Simulation summary

clean (110) surface of GaAs, F atom (in F5W; bonded to W; F-W 1.89 Å; one of 4 alike) of the adsorbed product of the step WF6 → WF5* + F*, at a coverage of 0.74/nm² / r2SCAN on r2SCAN+rVV10 geometries (remark: the product may have lower forms) / ground-state partial charge on F from Bader analysis -0.66 e / spread of initial-state F 1s binding-energy shifts over like sites (maximum minus minimum) 0.42 eV
the reaction SiH2I2* → SiH2I* + I* on Si-terminated tetragonal WSi2(112) precovered with 8.0 Cl per nm², 1.24 nm² cell / rev-vdW-DF2 (remark: this method missed its lab check on clean surfaces' barriers; the surface itself rearranges; the layer rearranges into a higher form than its reference, and a lower one may exist; the layer has a lower arrangement that the search missed; counts from the reactant's rearranged layer; the top may be too high, as its layer is in a higher form than the reactant's; may include a further rebuilding of the surface; no saddle, and the path may rise further) / maximum of the proposed path's energy profile (separately adsorbed products set to zero) 2.80 eV
3C-GaP, P(i), spin state with total moment 0 μB for defect charge +1 and 1 μB for defect charge 0, metastable form of the defect at charge +1 / HISS (remark: such values missed their lab check) / Franck–Condon relaxation energy in charge state +1 after a vertical transition from charge state 0 0.29 eV / Huang–Rhys factor on the q = +1 potential energy surface, starting from the q = 0 structure 29 / ħΩ (charge +1, +1/0 configuration coordinate) 9 meV / Franck–Condon relaxation energy in charge state 0 after a vertical transition from charge state +1 0.32 eV / Huang–Rhys factor on the q = 0 potential energy surface, starting from the q = +1 structure 21 / ħΩ (charge 0, +1/0 configuration coordinate) 14 meV
an O vacancy with added 2 H near the interface of Al2O3 on As-terminated GaAs(001), 1.8 Å into the amorphous Al2O3 from interface 1, the upper As-terminated (001) face of GaAs against Al2O3 / HSE06 hybrid DFT (remark: one site in one model; the passivant doesn't stay bonded at the defect; its depth differs with its charge) / total spin moment in charge state +2 0.00 μB